DFT results

We ran HSE06 hybrid DFT on ordered In0.5Al0.5P0.5Sb0.5 [Pmm2] (under biaxial strain of +2% in the (001) plane, other dimensions fixed) and found that its theoretical E_g^dir is 0.618 eV.
When HfN [P63/mmc] is calculated with DFT-LDA, the average DOS within approximately ±0.2 eV of the Fermi level is 0.259 states/eV per atom, the isotropic shear modulus μ (Hill approximation) is 191.8 GPa, the modulus of elasticity (Hill average) is 475.2 GPa, the elastic constant C11 is 587.6 GPa, the elastic constant C12 is 163.6 GPa and the elastic constant C13 is 153.8 GPa. In experiments on HfN (cubic, Fm-3m), the shear modulus is 202 GPa. In experiments on HfN (rock salt, Fm-3m), the Young's modulus is 498 GPa (orientation average from single-crystal elastic constants).
We ran HSE06@PBE on Cd2ZnSSe2 [Cm] ((100) biaxial strain, ε = -2%) (remark: doubtful: the k-mesh, or the interpolation on it, may be too coarse) and found that its theoretical E_g^dir is 1.614 eV.
We ran MACE-MPA-0 (machine-learned potential) on Au3Ag3Sn2 [Pmm2] and found that its V/N is 19.6 Å³/atom.
We ran HSE06@PBE on a two-dimensional crystal of MoTe2 (in-plane ε_xx = ε_yy = +2.4%) and found that its CBM depth below vacuum is 3.55 eV.
When ordered Sn0.5Ge0.5S0.5Se0.5 [Pmc21] (uniaxially strained by +1.5% along [001], zero transverse strain) is calculated with DFT-LDA, the strain-induced change in total energy is 1.226 meV per atom and the uniaxial normal stress (compression negative) is 1.137 GPa.
When a two-dimensional crystal of GeSe is calculated with DFT (PBE), the CBM depth below vacuum is 4.65 eV.
We ran PBEsol+D3 on Cd3Hg2S3Se2 [R3m] (-1.5% biaxial strain in the (0001) plane, other dimensions held) and found that its strain-induced change in total energy is 5.814 meV per atom and its average in-plane stress (tensile positive) is -2.544 GPa.
We ran SevenNet-l3i5 (machine-learned potential) on ZrMoSi4 [P2] (+1.6% uniaxial strain along [001]) and found that its strain-induced change in total energy is 1.615 meV per atom and its uniaxial normal stress (compression negative) is 2.085 GPa.
When TiTaB2 [R-3m] (cell parameters taken from TiTaC2) is calculated with r2SCAN meta-GGA, the average DOS within approximately ±0.2 eV of the Fermi level is 0.294 states/eV per atom and the average band velocity magnitude at E_F is 8.011 10⁵ m/s.
When ordered Hf0.5Zr0.5SiO4 [P2] is calculated with DFT (PBE), the E_form is -2.90 eV/atom.
We ran DFT (PBE) on SnPb3 [P-4m2] (remark: doubtful) and found that its average band velocity magnitude at E_F is 5.990 10⁵ m/s.
We ran GW (G0W0@PBE) on orthorhombic perovskite RbNbO3 ((001) biaxial strain, ε = -4.5%) and found that its theoretical E_g^dir is 4.414 eV.
We ran DFT-LDA on ScAlP2 [P3m1] and found that its elastic constant C13 is 63.04 GPa, its elastic constant C33 is 107.6 GPa, its elastic constant C44 is 8.95 GPa, its Poisson's ratio (Voigt–Reuss–Hill average) is 0.402, its longitudinal wave speed c_L in a polycrystal is 6.270 km s⁻¹ and its shear sound speed (polycrystalline) is 2.540 km s⁻¹.
We ran PET-MAD-S 1.6 (machine-learned potential) on Ti3ZrO8 [P-4m2] and found that its V/N is 10.2 Å³/atom.
When a two-dimensional crystal of CoPd5Br2 is calculated with DFT (PBEsol), the magnetization M is 0.53 Bohr magnetons per atom.